Calculated properties

Crystal, Space group, Method, Result
Ca₂YWO₆, P2₁/c, r2SCAN+U, electron effective mass 1.20 m₀
Cs₃Al₂Bi₃, P2₁/m, r2SCAN+rVV10, per-atom electron population of the occupied Cs(5p) states 6.0; normalized first moment of the occupied Cs 5p projected density of states about the VBM -9.65 eV; per-atom electron population of the occupied Al(3p) states 1.9; per-atom electron population of the occupied Bi(6s) states 1.7; normalized first moment of the occupied Bi 6s projected density of states about the VBM -10.22 eV; per-atom electron population of the occupied Bi(6p) states 4.0